First-principles data

Cu2BeGeSe3Te in Cm; r²SCAN; density of states within about 0.4 eV of the Fermi level 0.150 states/eV per atom
orthorhombic Zr4CuC2 in Cmcm, orthorhombic, neutral B interstitial, 28-atom cell, μi = μi(pure element); r²SCAN; defect formation energy 1.04 eV
RhPtPd2Ga2, film, in (110) orientation,, approximately 7 Å thick, indexed in the ordered unit cell, with Al on the outermost Ga sites; GGA-PBEsol; density of states within about 0.2 eV of the Fermi level 0.572 states/eV per atom
orthorhombic Zr3Co3Zn2Hg in Amm2, orthorhombic; WC; net moment 0.03 μB/atom
Ta3Mo5 in Im-3m; GGA-PBEsol; density of states within about 0.4 eV of the Fermi level 0.555 states/eV per atom; shear modulus (Hill average) 101.0 GPa; Young's modulus (Hill average) 267.9 GPa; elastic constant C11 443.2 GPa; elastic constant C12 162.7 GPa; elastic constant C44 80.91 GPa
orthorhombic Cu3BiS4 in Pmn21, orthorhombic; HSE; density of states within about 0.4 eV of the Fermi level 0.484 states/eV per atom
trigonal PdPtSn in P31m, trigonal, neutral C interstitial, 27-atom cell, μi = μi(pure element); PET-OMat-S (machine-learned potential); defect formation energy 3.15 eV
wolframite-type MgMoO4, (0 0 1) face, 4.9 Å slab; TM; ionization energy 7.69 eV
Sc3Pd2Al3Si in P31m; r²SCAN-L; density of states within about 0.4 eV of the Fermi level 0.479 states/eV per atom
cubic Rh7Ga in Fm-3m, cubic, neutral Rh vacancy (next to 12 Rh), 32-site supercell, μ_Ga at the Ga-rich limit; SevenNet-0 (machine-learned potential); defect formation energy 1.03 eV
Cd3SSe2 in P3m1, P substituting for Se (site 2 of 4), 8.33% P; DD-RSH-CAM (remark: doubtful); theoretical widest gap near the Fermi level 1.171 eV; net spin moment of the cell 0.000 μB; largest spin moment on one atom 0.000 μB
Pt3PdSe8 in R-3m, sheet, 1 layer; rVV10; ionization energy 5.74 eV
tetragonal ZrPd2Si2 in I4/mmm, tetragonal, neutral Si vacancy, 25-atom simulation cell; HISS; density of states within about 0.4 eV of the Fermi level 0.380 states/eV per atom
monoclinic ordered W0.5Mo0.5S0.5Se1.5 in P21/m, monoclinic; rVV10; lowest optical phonon at the zone centre (negative if imaginary) 22.02 cm⁻¹
orthorhombic Cu3SbS4 in Pmn21, orthorhombic, Cu-site Sc (site 2 of 2), 1 in every 12 substituted; GGA-PBEsol; density of states within about 0.4 eV of the Fermi level 0.382 states/eV per atom
CdI2 in R-3m, sheet, 4 layers; r²SCAN+D3(BJ)-ATM; cleavage energy 0.17 J/m2
tetragonal Ga2SnTe in I-42d, tetragonal, Ga-site Cd, doped with 25% cadmium; r²SCAN; lattice constant c 12.51 Å; mean distance from the doped site to its 4 nearest neighbours 2.818 Å; change in volume per atom 3.412 %
rhombohedral TiTa5C3 in R3, rhombohedral, Ta-site Zr (site 2 of 3), 1 in every 20 substituted; HSE; density of states within about 0.4 eV of the Fermi level 0.372 states/eV per atom
BaCaAsF, (101) film, about 8 Å thick (on the ordered crystal's own axes), with Pb for the outermost Ca; GGA-PBEsol; mean distance to the nearest neighbour 2.705 Å; height between the outermost atoms 8.061 Å; distance from a replaced site to the nearest atom of the rest of the film 2.912 Å
cubic NaTl2AlF6 in Fm-3m, cubic, Tl-site Hg, 1 in every 8 substituted; MS-B86bl (remark: doubtful: it includes the strain energy of another functional's geometry); substitution energy 2.48 eV
monoclinic Li2CrCl4 in C2/c, monoclinic, neutral O interstitial, 28-atom simulation cell; GGA-PBEsol (remark: not the ground state); net spin moment of the cell 14 μB; largest spin moment on one atom 3.434 μB
RhPd3 in I4/mmm, (100) surface, 3.9 Å film; LDA; work function 5.34 eV
rhombohedral Ba2LaTaO6 in R-3, rhombohedral, Ta-site Re, 1 in every 4 substituted; HLE17; net spin moment of the cell 2 μB; largest spin moment on one atom 1.542 μB
trigonal ordered InP0.5As0.5 in P3m1, trigonal, neutral As vacancy (site 3 of 4), 48-atom cell, μi = μi(pure element); LDA (remark: doubtful: it includes the strain energy of another functional's geometry); defect formation energy 2.70 eV